Calculated properties

- YSc3Pt4Ag4 (Cm, No. 8): r2SCAN average distance between Y and its 11 nearest neighbours 3.017 angstrom, average distance between Sc and its 11 nearest neighbours 2.984 angstrom